Calculated properties

RbBaBiUO7 (Imma) by the learned potential PET-OMATPES, at its own relaxed structure and not DFT's -> volume in a learned potential, at its own relaxed structure 17.02 Å³ per atom, formation energy in a learned potential, at its own relaxed structures -2.489 eV per atom, energy above rivals in a learned potential, at its own relaxed structures -8 meV per atom
orthorhombic RbPbBiUO₇ (Imma) by the learned potential PET-OMATPES, at its own relaxed structure and not DFT's -> volume in a learned potential, at its own relaxed structure 16.44 Å³ per atom, formation energy in a learned potential, at its own relaxed structures -2.070 eV per atom, energy above rivals in a learned potential, at its own relaxed structures 44 meV per atom